First-principles data

Crystal & Symmetry & Case & Functional & Atomic magnetic moment of silver [μB] & Relaxation volume ΔV_rel [Å³] & Shortest Ag-B interatomic distance [Å] & Shortest Ag-Nb interatomic distance [Å] \\
\hline
NbB2 & P6/mmm, No. 191 & one added atom of silver, having taken the site of one B, which it pushed off & r2SCAN meta-GGA & 0 & 25.2 & 2.04 & 2.62 \\